Simulation summary

With ωB97X-D3(BJ), we obtain for the pre-reaction complex of the gas-phase oxidative addition Rh(CH2CHCH2)(CO)2 + PH3 → RhH(CH2CHCH2)(PH2)(CO)2 (S = 0) a P-H internuclear distance for the bond broken in going from reactants to products of 1.42 Å, a phosphorus-hydrogen bond order from Mayer analysis for the bond that the reaction breaks of 0.95, a rhodium–phosphorus distance for the bond that the reaction forms of 2.35 Å, a Mayer bond order for the rhodium–phosphorus bond established in the course of the reaction of 0.68, a rhodium–hydrogen distance for the bond that the reaction forms of 3.26 Å and a Mayer bond order for the rhodium–hydrogen bond established in the course of the reaction of 0.00.
Calculations on a C atom (in C5H5O3Ru; bonded to H, O and 2 C; one of 2 alike) of the adsorbed product of the step O-Ru(C5H5)* + O3 → O-Ru(C5H5O3)* (earlier: RuCp2 binds at O-H and loses Cp as CpH) on hydroxylated α-cristobalite SiO2(101) (single silanols, 4.9 OH/nm²) (surface concentration Γ = 0.61 nm⁻²) with r²SCAN ΔSCF on r²SCAN+rVV10 geometries (remark: its lab check passed, but had no case like this; the product may have lower forms) yield a C 1s core-level binding energy (CLBE, from the surface's pre-adsorption vacuum level, aligned to one measured peak) of 292.02 eV.
Calculations on an O vacancy in amorphous In-Si oxide (In:Si = 14:1) (19 sampled sites that can trap electrons, Fermi level at the conduction band minimum) with HSE06 (relaxed in HSE06) (remark: a learned potential made the glass; not checked against measurements) yield a site fraction with stable q = +2 of 95 % and a site fraction with stable q = 0 of 5 %.
With r²SCAN, we obtain for Ga on Al's site next to Hf on Al's site in wurtzite AlN (P63mc) (charge -1) an average net Bader charge of 2 aluminum atoms at a distance of 3.4 Å from the defect centre of 2.41 e, a Bader atomic charge at a single N site (distance to defect centre: 3.4 Å) of -2.26 e, a Bader atomic charge at a single Al site (distance to defect centre: 3.7 Å) of 2.44 e, a Bader atomic charge at a single Al site (distance to defect centre: 3.9 Å) of 2.41 e, an average net Bader charge of 2 nitrogen atoms at a distance of 4.2 Å from the defect centre of -2.40 e and a Bader atomic charge at a single N site (distance to defect centre: 5.7 Å) of -2.40 e.
Calculations on the etch step (*Ge)GeCl3 + Cl(g) → *Ge• + GeCl4(g) (Cl• breaking the last Ge-Ge back bond; once the site has reacted with 2 HCl) on (111) surface of germanium with one H atop every top-layer Ge atom (cell area 1.25 nm²) with HSE06-D3(BJ)//r²SCAN+rVV10 (remark: not checked against measurements; its electronic state is in doubt) yield an energy change on desorption of the gaseous product of 0.53 eV.
With r²SCAN, we obtain for a Zn atom (bonded to 5 O; to 4 O without the defect; 2.76 Å from the defect) at interstitial H (charge +1; as a hydroxyl; nearest metals Zn at 2.4 Å, In at 2.6 Å, Zn at 2.8 Å, Ga at 3.2 Å and Ga at 3.4 Å) in amorphous mixed oxide of indium, gallium and zinc in the atomic proportions 3:2:1 (remark: not checked against measurements; a learned potential made the glass; without the cell's charged background, about 0.2 eV higher per unit of positive charge; with the core hole its sign may differ) a Zn 1s XPS binding energy shift (initial-state approximation) referenced to the mean of all Zn sites in the defect-free film of -0.07 eV and a ΔE_B(Zn 1s, initial state) with respect to the same site in the defect-free cell of -0.21 eV.
Calculations on the reaction Pb* + 2 F* + pyridine(g) → Pb vacancy + PbF2(py)(g) (py = pyridine) at a top Pb atom (originally bonded to 7 F) on (111)-oriented β-PbF2 surface (cell area 1.35 nm²) with HSE06-D3(BJ)//r²SCAN+rVV10 (remark: not checked against measurements; the vacancy's form may be peculiar to r2SCAN+rVV10) yield a ΔE_overall per atom removed of 2.27 eV.
With LAK on r²SCAN geometries, we obtain for an O atom (bonded to 2 In and 2 Zn at 1.96 to 2.25 Å) in amorphous In-Ga-Zn oxide (In:Ga:Zn = 2:1:3) (defect-free, quenched sample 3) (remark: such values missed their lab check; a learned potential made the glass) a ¹⁷O quadrupole coupling C_Q (eQV_zz/h) of 2.56 MHz.
With r²SCAN, we obtain for an O atom (bonded to 4 Zn; 3.81 Å from the defect) at two interstitial H from a split H2 (charge 0; as one H on metal and a hydroxyl; the metals nearest to either H are Zn at 1.6 Å, Zn at 2.3 Å, Zn at 2.4 Å, Zn at 2.4 Å and Zn at 2.6 Å) in amorphous indium-zinc oxide (1:3 In:Zn) (remark: such values missed their lab check; a learned potential made the glass) a ¹⁷O quadrupole coupling C_Q (eQV_zz/h) of 0.82 MHz and a quadrupolar asymmetry parameter η_Q of 0.85.
Calculations on a Cl atom (in Cl3Ti; bonded to Ti; one of 3 alike) of the adsorbed product of the step S-H* + TiCl4 → S-TiCl3* + HCl on zinc-blende ZnS(110) at 1 ML H2S (one per top Zn), a third of it split into SH and H (surface concentration Γ = 0.82 nm⁻²) with HSE06 ΔSCF on r²SCAN+rVV10 geometries (remark: its lab check passed, but had no case like this; the surface is metastable, as it has a lower form; the product may have lower forms) yield a Cl 2p3/2 core-level binding energy (CLBE, from the surface's pre-adsorption vacuum level, aligned to one measured peak) of 203.93 eV.
With BEEF-vdW on rev-vdW-DF2 geometries, we obtain for an ordered monolayer of the phosphonic acid C12H27O3P (R-PO(OH)2 → RPO3H* + ½ H2, R = dodecyl) on bare WC(0001), ending in W (3.42 molecules per nm², 1 per cell) (remark: this kind of calculation missed its lab check; such changes were mostly too negative) a work function difference (coated minus uncoated) of -2.43 eV.
Calculations on gaseous ZnMe(iPr) (name: isopropyl(methyl)zinc) with binary-encounter-Bethe (BEB) theory on G0W0 levels//ωB97X-D3(BJ) (remark: not checked against measurements) yield an electron-impact ionisation rate coefficient for Maxwellian electrons at kT = 2 eV of 4.3e-16 m³/s, an electron-impact ionisation rate coefficient for Maxwellian electrons at kT = 3 eV of 3.3e-15 m³/s, an electron-impact ionisation rate coefficient for Maxwellian electrons at kT = 5 eV of 2.1e-14 m³/s and an electron-impact ionisation rate coefficient for Maxwellian electrons at kT = 10 eV of 1.1e-13 m³/s.